Simulation summary

## rhombohedral Bi6WO12 in #148, O vacancy defect, crystallographic site 18f, atomic coordinates (0.04, 0.2, 0.39)
HSE06 results
transition level above valence band (+2/0): 2.07 eV
transition level below conduction band (+2/0): 1.25 eV